First-principles data

Compound; Space group; System; Theory; Result
Si4 Ti1 Zr1; #22; [100] axis strained by +2.4%, remaining dimensions unchanged; DFT (PBE); "density of states within about 0.2 eV of the Fermi level 0.359 states/eV per atom; energy relative to the unstrained cell 7.465 meV/atom; uniaxial stress, positive in tension 6.400 GPa"
ZrVSi; P4/nmm; +4.5% shear strain between [001] and [100]; r2SCAN meta-GGA; density of states within about 0.2 eV of the Fermi level 0.454 states/eV per atom
NiAs-type titanium monosulphide; -; -; MS2; "density of states within about 0.2 eV of the Fermi level 0.554 states/eV per atom; mean Fermi velocity 2.721 10⁵ m/s"
Mo1 Nb2 W1; #10; -2.4% isotropic strain within the (100) plane; DFT (PBE); "density of states within about 0.2 eV of the Fermi level 0.576 states/eV per atom; mean Fermi velocity 6.799 10⁵ m/s"